DFT results

DFT-r2SCAN predicts that a (110) surface slab of Ru2MnTa3 (ca. 9 Å thick, outermost manganese exchanged for titanium) (remark: doubtful) has a density of states within about 0.2 eV of the Fermi level of 0.873 states/eV per atom.
DFT-HSE06 gives a neutral Cu-on-Ag antisite in Cu5AgNi (I4mm) (relative to the pure elements, supercell of 35 atoms) (remark: doubtful: it includes the strain energy of another functional's geometry) a formation energy of -0.4 eV.